optB88-vdW//r2SCAN+rVV10 gives the reaction WF6 → WF5* + F* at a full inhibitor layer of bis(dimethylamino)dimethylsilane (bound by SiMe2(NMe2)2 → SiC4H12N* + C2H6N*; 1.3 per nm²), less one molecule per cell, on clean W(110) (1.48 nm² of surface per supercell) (remark: not checked against measurements) a transition-state energy relative to the separated reactants of -2.08 eV, an activation energy from the adsorbed state of 0.40 eV and a ΔETS = ETS(with inhibitor) − ETS(without inhibitor), best site on each surface of -0.43 eV.
optB88-vdW//r2SCAN+rVV10 predicts that the reaction [C4H9S]* + Ru(EtCp)(dmpd) → dmpd* + [C4H9S]Ru(EtCp) (Ru(EtCp)(dmpd) = (2,4-dimethylpentadienyl)(ethylcyclopentadienyl)ruthenium) at a full inhibitor layer of butanethiol (bound by BuSH → C4H9S* + ½ H2; 6.1 per nm²), less one molecule per cell, on clean Cu(111) (1.48 nm² of surface per supercell) (remark: not checked against measurements; an inhibitor lifts off the surface, over an unknown barrier; from a constrained structure, not a true saddle; its electronic state is in doubt) has a transition-state energy relative to the separated reactants of 4.02 eV and an activation energy from the adsorbed state of 4.86 eV.
rev-vdW-DF2//r2SCAN+rVV10 predicts that the reaction O-H* + Hf(NMe2)4 → O-Hf(NMe2)3* + HNMe2 (Hf(NMe2)4 = tetrakis(dimethylamido)hafnium) at a full inhibitor layer of FC6H4NH2 (bound by FC6H4NH2 + OH* → C6H5NF* + H2O; 3.3 per nm²) on a-HfO₂ with a surface OH coverage of 6.7 per nm² (1.19 nm² of surface per supercell) (remark: not checked against measurements; a surface atom is drawn up, over an unknown barrier; from a constrained structure, not a true saddle; one patch of a glass that a learned potential made; the inhibitors move aside, over an unknown barrier) has a transition-state energy relative to the separated reactants of 0.53 eV, an activation energy from the adsorbed state of 1.27 eV and a ΔETS = ETS(with inhibitor) − ETS(without inhibitor), best site on each surface of 2.20 eV.
r2SCAN+rVV10 predicts that the reaction O-H* + HfCp(NMe2)3 → O-Hf(C5H5)(NMe2)2* + HNMe2 (HfCp(NMe2)3 = (cyclopentadienyl)tris(dimethylamido)hafnium) at a full inhibitor layer of (dimethylamino)dimethyl(octyl)silane (bound by SiMe2(nOct)(NMe2) + H* → SiC10H23* + C2H7N; 2.8 per nm²), less one molecule per cell, on a-SiO₂ with a surface OH coverage of 4.1 per nm² (1.45 nm² of surface per supercell) (remark: not checked against measurements; an unconfirmed saddle; one patch of a glass that a learned potential made; the reference layer relaxed to a lower form; the slab has a lower form) has a transition-state energy relative to the separated reactants of 0.07 eV, an activation energy from the adsorbed state of 0.91 eV and a ΔETS = ETS(with inhibitor) − ETS(without inhibitor), best site on each surface of 1.66 eV.
optB88-vdW//r2SCAN+rVV10 predicts that the reaction [C2H6N]* + Ru(cymene)(chd) → [C2H6N]Ru(cymene)* + chd (Ru(cymene)(chd) = (1,3-cyclohexadiene)(p-cymene)ruthenium) at a full inhibitor layer of bis(dimethylamino)dimethylsilane (bound by SiMe2(NMe2)2 → SiC4H12N* + C2H6N*; 1.1 per nm²), less one molecule per cell, on bare TiN(100) surface (1.78 nm² of surface per supercell) (remark: not checked against measurements; from a constrained structure, not a true saddle; its electronic state is in doubt) has a transition-state energy relative to the separated reactants of 2.45 eV and an activation energy from the adsorbed state of 3.94 eV.
r2SCAN+rVV10 gives the reaction Ru(tmm)(CO)3 → Ru(tmm)(CO)2* + CO* (Ru(tmm)(CO)3 = tricarbonyl(trimethylenemethane)ruthenium) at a full inhibitor layer of (dimethylamino)trimethylsilane (bound by SiMe3(NMe2) → SiC3H9* + C2H6N*; 1.1 per nm²) on Ru(0001) surface covered by a quarter monolayer of oxygen on hcp sites in a (2×2) pattern (1.76 nm² of surface per supercell) (remark: not checked against measurements; a higher saddle may lie on the way; from a constrained structure, not a true saddle; the inhibitors move aside, over an unknown barrier) a transition-state energy relative to the separated reactants of -1.74 eV, an activation energy from the adsorbed state of 0.47 eV and a ΔETS = ETS(with inhibitor) − ETS(without inhibitor), best site on each surface of 1.08 eV.